Calculated properties

1. InGaZnO4 in a low-density amorphous state at 4.75 g/cm³, O atom (neighbours Ga at 1.80 Å (which has 4 O), In at 2.11 Å (5 O), In at 2.13 Å (5 O)), defect-free, quenched sample 1, 1 eV broadening, energy scale calibrated to ZnO's measured peak: LAK with a full core hole on r2SCAN geometries (remark: such values missed their lab check; a learned potential made the glass) O K-edge absorption threshold (taken at a cross-section of 0.25 Mb) 531.71 eV, E_centroid (O K-edge XAS, 528–548 eV) 538.40 eV, O K-edge XAS peak position (1st of 2 peaks) 533.3 eV, energy position of oxygen K-edge XANES peak 2 of 2 537.5 eV